Calculated properties

Compound	Symmetry	Case	Functional	Remark	Biaxial strain coefficient of the formation energy ((001) plane, tensile strain positive) in charge state -1, Fermi energy at the valence-band maximum [meV/%]	dE_f/dε for uniaxial stress ∥ [100] (ε > 0 in tension, q = -1, EF = E_VBM, min. over orientations) [meV/%]	Maximum strain derivative of the defect formation energy over orientations, uniaxial tension along [100], charge state -1, Fermi level at the VBM [meV/%]
quartz (silicon dioxide)	P3_221	platinum on the silicon site, ground-state structure at each charge state q	DD-r2SCAN	a doubtful state; the supercell may bias an open shell's anisotropy; depends on the cell's size; not checked against measurements	-124	-87	5